Computed values

| Formula | Case | Theory | Charge on the Y atom from Hirshfeld population analysis (HPA) [e] | Charge on the O atom from Hirshfeld population analysis (HPA) [e] | Y Hirshfeld spin population | O Hirshfeld spin population |
|---|---|---|---|---|---|---|
| gaseous YO | name: yttrium monoxide | ωB97X-D3(BJ) | 0.61 | -0.61 | 1.00 | 0.00 |